DFT results

Formula, Symmetry, System, Functional, Result
cadmium tin nitride, No. 160, on the lattice of ZnSnN2, LDA, mean distance to the closest neighbouring atom 1.987 Å; average of the 4 shortest interatomic distances from the Cd site 2.080 Å
HfTi3N4, No. 65, "+2% biaxial strain in the (001) plane, other dimensions held", PBEsol, mean distance to the closest neighbouring atom 2.157 Å; shortest Hf–X distance (X in the first shell) 2.199 Å; maximum first-shell Hf–neighbour separation r_max 2.216 Å
AgIn4AuSn4, No. 5, on the lattice of CuIn4AuSn4, PBEsol, mean distance to the closest neighbouring atom 2.810 Å; average of the 8 shortest interatomic distances from the Ag site 2.822 Å
AISe, No. 129, "+3% biaxial strain in the (001) plane, other dimensions held", PBEsol, mean distance to the closest neighbouring atom 2.777 Å; shortest In–X distance (X in the first shell) 2.699 Å; maximum first-shell In–neighbour separation r_max 2.881 Å
MgSnO2, No. 11, +2.4% shear strain between [001] and [010], r2SCAN+D3(BJ), mean distance to the closest neighbouring atom 2.022 Å; shortest Mg–X distance (X in the first shell) 1.979 Å; maximum first-shell Mg–neighbour separation r_max 2.006 Å
GeWTe3, -, two-dimensional crystal, PBEsol, mean distance to the closest neighbouring atom 2.559 Å; thickness between the outermost atoms 3.582 Å; unit cell dimension a 6.698 Å; average of the 6 shortest interatomic distances from the W site 2.779 Å
Co3Ni2Si10, No. 12, +2.25% shear strain between [010] and [001], LDA, mean distance to the closest neighbouring atom 2.275 Å; shortest Co–X distance (X in the first shell) 2.262 Å; maximum first-shell Co–neighbour separation r_max 2.315 Å
Ga3AlO6, No. 8, "-2.4% biaxial strain in the (100) plane, other dimensions held", PBE, mean distance to the closest neighbouring atom 1.829 Å; shortest Ga–X distance (X in the first shell) 1.821 Å; maximum first-shell Ga–neighbour separation r_max 2.069 Å
ZrTi3N4, No. 65, "+3% uniaxial strain along [100], other dimensions held", r²SCAN, mean distance to the closest neighbouring atom 2.152 Å; shortest Zr–X distance (X in the first shell) 2.173 Å; maximum first-shell Zr–neighbour separation r_max 2.276 Å
Sr3Co2O5Cl2, No. 139, "+2% biaxial strain in the (001) plane, other dimensions held", PBEsol, mean distance to the closest neighbouring atom 2.252 Å; shortest Co–X distance (X in the first shell) 1.815 Å; maximum first-shell Co–neighbour separation r_max 1.951 Å
bismuth sesquioxide, No. 167, on the lattice of Tl2O3, PBE, mean distance to the closest neighbouring atom 2.310 Å; average of the 6 shortest interatomic distances from the Bi site 2.321 Å
CdZn3O4, No. 121, on the lattice of MgZn3O4, r²SCAN, mean distance to the closest neighbouring atom 1.949 Å; average of the 4 shortest interatomic distances from the Cd site 2.138 Å
InGa3P2As2, No. 25, "+1% biaxial strain in the (001) plane, other dimensions held", PBEsol, mean distance to the closest neighbouring atom 2.440 Å; shortest As–X distance (X in the first shell) 2.458 Å; maximum first-shell As–neighbour separation r_max 2.603 Å
BaPbZr2O6, No. 25, "+1.6% uniaxial strain along [001], other dimensions held", PBEsol, mean distance to the closest neighbouring atom 2.178 Å; shortest Zr–X distance (X in the first shell) 2.008 Å; maximum first-shell Zr–neighbour separation r_max 2.265 Å
Nb6As5P, No. 5, "+3% biaxial strain in the (001) plane, other dimensions held", PBEsol, mean distance to the closest neighbouring atom 2.597 Å; shortest As–X distance (X in the first shell) 2.602 Å; maximum first-shell As–neighbour separation r_max 2.704 Å
MgZn3Se4, No. 156, on the lattice of MgZn3S4, PBEsol, mean distance to the closest neighbouring atom 2.338 Å; average of the 4 shortest interatomic distances from the Se site 2.352 Å
ZnSn2GeO4, No. 8, "+2.4% biaxial strain in the (100) plane, other dimensions held", PBE, mean distance to the closest neighbouring atom 2.063 Å; shortest Zn–X distance (X in the first shell) 2.074 Å; maximum first-shell Zn–neighbour separation r_max 2.074 Å
Mg2SnSiN4, I-4, "+1.5% biaxial strain in the (100) plane, other dimensions held", PBE, mean distance to the closest neighbouring atom 1.913 Å; shortest Si–X distance (X in the first shell) 1.787 Å; maximum first-shell Si–neighbour separation r_max 1.788 Å
InGaTe2, -, two-dimensional crystal, PBEsol, mean distance to the closest neighbouring atom 2.677 Å; thickness between the outermost atoms 5.264 Å; unit cell dimension a 4.178 Å; average of the 3 shortest interatomic distances from the Te site 2.758 Å
ScPb2BiO6, Amm2, on the lattice of ScPb2NbO6, r²SCAN, mean distance to the closest neighbouring atom 2.109 Å; average of the 4 shortest interatomic distances from the Bi site 2.033 Å
Mg3ZnO4, No. 12, +4.5% shear strain between [100] and [010], PBEsol, mean distance to the closest neighbouring atom 2.068 Å; shortest O–X distance (X in the first shell) 2.064 Å; maximum first-shell O–neighbour separation r_max 2.197 Å
Y2Zn17, R-3m, "+2.4% uniaxial strain along [0001], other dimensions held", PBEsol, mean distance to the closest neighbouring atom 2.611 Å; shortest Y–X distance (X in the first shell) 3.099 Å; maximum first-shell Y–neighbour separation r_max 3.430 Å
TaNb3N4, P-6m2, "+1.5% uniaxial strain along [0001], other dimensions held", PBEsol, mean distance to the closest neighbouring atom 2.222 Å; shortest Nb–X distance (X in the first shell) 2.227 Å; maximum first-shell Nb–neighbour separation r_max 2.238 Å
Pd2TeSeS2, -, "two-dimensional crystal, -1% biaxial strain in its plane", PBE, mean distance to the closest neighbouring atom 2.340 Å; thickness between the outermost atoms 1.663 Å; shortest Se–X distance (X in the first shell) 2.285 Å; maximum first-shell Se–neighbour separation r_max 2.455 Å